First-principles data

At the DFT-LDA level, hexagonal Y<sub>3</sub>Pt<sub>2</sub>AgIn<sub>3</sub>(10-10) (P-62m, no. 189) (film 20.0 angstroms in thickness) shows a work function Φ of 3.72 eV.
At the r2SCAN meta-GGA level, a neutral vacancy on the Cu sublattice (next to 8 Cu and 6 Zn) in tetragonal Cu<sub>4</sub>Zn<sub>3</sub> (I4/mmm, no. 139) (35-atom supercell) shows a density of states within about 0.4 eV of the Fermi energy of 0.271 states/eV per atom.
At the HISS level, orthorhombic CdHg<sub>2</sub>Zn<sub>2</sub>Se<sub>5</sub>(010) (Imm2, no. 44) (film 4.2 angstroms in thickness) shows a calculated minimum direct band gap of 2.495 eV.
At the HSE12 level, rhombohedral CdHg<sub>3</sub>Se<sub>2</sub>Te<sub>2</sub>(11-20) (R3m, no. 160) (film 6.7 angstroms in thickness) shows a calculated minimum direct band gap of 1.803 eV.
According to r2SCAN meta-GGA, substitutional Ag on the In site in tetragonal Mg<sub>5</sub>PdIn (P4/mmm, no. 123) (1/4 substitution) has a substitutional energy of 0.39 eV.
According to TASK, substitutional Fe on the In site in 3R-copper indium oxide (1/7 substitution) has a net magnetic moment of the simulation cell (spin only) of 4.998 μB and a maximum local spin moment of 4.230 μB.
At the SevenNet-0 (machine-learned potential) level, rock-salt cadmium monoxide(001) (film 11.8 angstroms in thickness) shows a surface energy per unit area of 0.52 J/m². Experimentally, CdO (Fm-3m) has a mean surface energy of 0.5 J/m² (rough surface enthalpy from heat of dissolution of powder, heat of solution calorimetry).
At the HSE06 hybrid DFT level, a neutral Pb vacancy (site 2 of 2) in Mg3Pb4S7 (R-3m) (42-atom cell) shows a calculated widest gap in the density of states around E<sub>F</sub> of 0.821 eV and a calculated energy separation between the highest filled and lowest empty states of 0.000 eV.
According to r2SCAN meta-GGA, tetragonal RuRh<sub>2</sub>Pt(100) (I4/mmm, no. 139) (film 9.5 angstroms in thickness) has a work function Φ of 5.20 eV.
At the HSE06 hybrid DFT level, substitutional Fe on the Rh site (4-fold site) in orthorhombic La<sub>2</sub>Rh<sub>3</sub>PtP<sub>4</sub> (C222, no. 21) (1/9 substitution) (remark: doubtful: it includes the strain energy of another functional's geometry) shows a substitutional energy of 0.59 eV.
At the HSEsol level, Al4 Ga1 In1 Y2 (P4/mmm) shows a volume per atom of 19.5 Å³ per atom.
According to r2SCAN meta-GGA, rhombohedral BiGaO<sub>3</sub>(11-20) (R-3, no. 148) (film 5.2 angstroms in thickness) has an electron affinity χ of 2.96 eV.
At the r2SCAN meta-GGA level, tetragonal Fe<sub>2</sub>Co(110) (I4/mmm, no. 139) (film 7.9 angstroms in thickness) shows a magnetic moment of 2.52 μB/atom.
According to GGA-PBEsol, Ta substituting for Nb (next to 8 Mo and 6 Nb) in Nb4Mo5 (P-3m1) (1 in 16) has a density of states within about 0.4 eV of the Fermi energy of 0.556 states/eV per atom.
At the vdW-DF2 level, a thin (001)-oriented layer of Cr<sub>3</sub>Co (film thickness ~8 Å, {110}-oriented with respect to the parent cubic axes) (remark: doubtful) shows a work function Φ of 5.13 eV.
According to r2SCAN meta-GGA, hexagonal MnCuGa(11-20) (P-6m2, no. 187) (film 10.2 angstroms in thickness) has a density of states within about 0.2 eV of the Fermi energy of 0.504 states/eV per atom, a spin polarisation in the vicinity of the Fermi level of -42.55 % and a maximum local spin moment of 3.841 μB.
According to DFT-LDA, monoclinic MnFe<sub>2</sub>Ni<sub>3</sub>(100) (C2/m, no. 12) (film 11.1 angstroms in thickness) has a magnetic moment of 1.76 μB/atom.
At the r2SCAN+D3(BJ)-ATM level, a neutral H vacancy (site 1 of 4) in ZnN2H4Te (P21) (32-atom cell) shows a net magnetic moment of the simulation cell (spin only) of 1 μB.
According to r2SCAN meta-GGA, orthorhombic Sr<sub>2</sub>Cu<sub>3</sub>O<sub>5</sub>(100) (Cmmm, no. 65) (film 5.8 angstroms in thickness) has a density of states within about 0.2 eV of the Fermi energy of 0.272 states/eV per atom.
At the r2SCAN+SOC level, substitutional In on the Ga site (5-fold site) in orthorhombic Ca<sub>2</sub>CuGa<sub>3</sub>Al<sub>4</sub> (C222, no. 21) (1/9 substitution) (remark: doubtful: it includes the strain energy of another functional's geometry) shows a substitutional energy of 0.55 eV.
At the TM level, substitutional Ta on the Mo site in rhombohedral MgMoF<sub>6</sub> (R-3, no. 148) (1/4 substitution) (remark: doubtful: the average over energy may be far from the value at the Fermi level itself, and can even change the other way) shows a density of states within about 0.4 eV of the Fermi energy of 0.443 states/eV per atom and a spin polarisation in the vicinity of the Fermi level of 73.21 %.
According to r2SCAN+SOC, a neutral Rh-on-Ir antisite defect in hexagonal Mg<sub>4</sub>IrRhSn<sub>2</sub> (P-6m2, no. 187) (pure-element reservoirs, 32-atom supercell) (remark: doubtful: it includes the strain energy of another functional's geometry) has a formation energy of -0.14 eV.
At the r2SCAN meta-GGA level, rhombohedral NiAgAl<sub>3</sub>(11-20) (R3m, no. 160) (film 7.1 angstroms in thickness) shows a work function Φ of 4.15 eV.
At the GGA-PBEsol level, Bi substituting for Mo (site 2 of 6) in Nb2Mo6CN7 (P3m1) (16.7% Bi) shows a cell parameter a of 2.915 Å, a c lattice constant of 23.80 Å, an avg. dopant–NN distance (6 neighbors) of 2.724 Å and a relative change in volume per atom of 8.900 %.